Compound, System, Functional, Remark, Result
intermediate in the gas-phase ligand-exchange reaction HfF4 + BCl3 → HfClF3 + BCl2F, "S = 0, new bonds formed and old bonds not yet broken", ωB97X-D3(BJ), -, r_B–F (bond formed during the reaction) 1.44 Å; B-F Mayer bond order (bond formed by the reaction) 0.89
non-crystalline In–Ga–Zn oxide with [In]:[Ga]:[Zn] = 4:2:3, "Zn atom (neighbours O at 1.93, 2.03, 2.31 and 2.31 Å; H at 1.61 Å; nearest metal In at 3.16 Å; 1.61 Å from the defect) at an O vacancy with one H 3.5 Å away (charge -1; as H on metal; the missing O was bonded to 3 In and 1 Zn; the metals nearest to the vacant site are In at 1.9 Å, In at 2.2 Å, In at 2.2 Å, In at 2.4 Å and Zn at 2.9 Å)", LAK ΔSCF on r²SCAN geometries, "not checked against measurements; a learned potential made the glass; it may ionize in a larger cell; metals trap two of the electrons, and in HSE06 such forms are almost never as stable as charge +1; without the cell's charged background, about 0.2 eV higher per unit of positive charge", Zn 2p core-level binding energy shift relative to the Zn average in the defect-free film -0.32 eV
amorphous In-Ga-Zn oxide (In:Ga:Zn = 5:1:6), "In atom (neighbours O at 2.08, 2.08, 2.11, 2.12 and 2.25 Å; nearest metal Zn at 3.07 Å; 2.55 Å from the defect) at interstitial H (charge +1; as a hydroxyl; nearest metals In at 2.5 Å, In at 2.6 Å, In at 2.7 Å, Ga at 2.7 Å and Zn at 3.0 Å)", r2SCAN, "such values missed their lab check, which had only other elements; a learned potential made the glass", ¹¹⁵In quadrupolar coupling constant C_Q 169 MHz; asymmetry parameter of the nuclear quadrupole interaction 0.82
pristine (111) facet of Ni, "ordered monolayer of the thiol C12H10S (R-SH → RS* + ½ H2, R = biphenyl-4-yl), 4.81 molecules per square nanometre, with 2 in the computational cell", optB88-vdW on rev-vdW-DF2 geometries, not checked against measurements; uncertain by about 0.2 μB, Δμ_spin of the ferromagnetic slab (coated − uncoated) -0.4 μB per molecule